Computed values

Calculations on neutral V_O in trigonal Na2SO3 (P-3) (pure-element reservoirs, 36-atom supercell) with optB86b-vdW (remark: doubtful: it includes the strain energy of another functional's geometry) yield a defect formation energy of 4.05 eV.

With HSE06 hybrid DFT, we obtain for the (11-20) surface of rhombohedral CaGeO3 (R-3) (10.3 Å thick) an ionization energy of 7.23 eV.

With DFT-LDA, we obtain for a freestanding sheet of Sb2SeS2 a harmonic average of the effective mass of holes over crystal directions of 0.650 m₀.

With BLYP, we obtain for the (11-20) surface of hexagonal PdS (P63/mmc) (9.0 Å thick) a density of states within about 0.2 eV of the Fermi energy of 0.564 states/eV per atom.

Calculations on the (100) surface of monoclinic ordered In0.6Ga0.4As (C2) (9.4 Å thick) with DFT (PBEsol) (remark: doubtful: the cells may differ in a second way, such as a distortion that only some of them made, so their differences needn't come from the stated change) yield a conduction band minimum below the vacuum level of 4.22 eV.

With HSE06 hybrid DFT, we obtain for I_Te in monoclinic Hg3STe2 (C2) (1 of 8 replaced) a computed widest DOS gap near the Fermi level E_F of 0.581 eV and a computed energy separation between the highest filled and lowest empty states of 0.000 eV.

Calculations on monoclinic Sn3Ge3S4Te2 (Cm) with PET-OMat-S (machine-learned potential) yield a cell volume per atom of 26.3 Å3/atom.

With r2SCAN meta-GGA, we obtain for Fe_Pd (site 2 of 3) in rhombohedral Pd3RhTe6 (R3) (1 of 12 replaced) (remark: doubtful: it includes the strain energy of another functional's geometry) a substitutional energy of 0.95 eV.

Calculations on hexagonal CoFe7 (P-6m2) with DFT-LDA yield a density of states within about 0.2 eV of the Fermi energy of 1.299 states/eV per atom.

With r2SCAN meta-GGA, we obtain for the (110) surface of monoclinic Zn2Ba3Ge4 (C2/m) (8.2 Å thick) a density of states within about 0.2 eV of the Fermi energy of 0.494 states/eV per atom.

With HSE12, we obtain for Cs_Ba (site 2 of 3) in tetragonal Ti4LaBa3O12 (P4/mmm) (1 of 6 replaced) (remark: doubtful: the cells may differ in a second way, such as a distortion that only some of them made, so their differences needn't come from the stated change) a density of states within about 0.4 eV of the Fermi energy of 0.114 states/eV per atom.

With vdW-DF2, we obtain for neutral Mg_i in tetragonal AlZn2MgCa (I-4m2) (25-atom simulation cell) a density of states within about 0.4 eV of the Fermi energy of 0.442 states/eV per atom.